When ZnCuTe2 (P4/mmm, No. 123) is calculated with HSE06, the computed band gap Eg is 0.00 eV.
When Ga4PSb3 (Pmm2, No. 25) is calculated with PET-OMAD-S (machine-learned potential), the ΔHf is -0.16 eV per atom.
We ran HSE06@PBE on Na3Li3Sb2 (P3m1, No. 156) (in the unit cell of Na3Li3As2) and found that its computed smallest valence-to-conduction band gap at the same k-point is 1.974 eV.
When perovskite KMgF3 (Pm-3m) is calculated with HSE06, the computed band gap Eg is 9.57 eV.